First-principles data

According to LAK on r2SCAN geometries, Ge (Fd-3m) doped with 1.56 at.% substitutional Cd (6.8×10²⁰ cm⁻³) (periodic dopants in charge state q = 0, undoped lattice parameters from r2SCAN, w/o SOC, CB edge taken as E_c(L)) (remark: not checked against measurements) has a penetration of the Fermi level into the valence band of the impurity-free host with as many holes in a uniform negative background of 0.483 eV.